Simulation summary

[r²SCAN (on a learned potential's structures, which DFT didn't relax again where its forces were small, with any size correction from that potential's own relaxations)] Cd1 F3 Na1 in R3c, ion: Na, by: vacancy, directions: 3: 3D percolation barrier for vacancy-mediated Na migration = 0.98 eV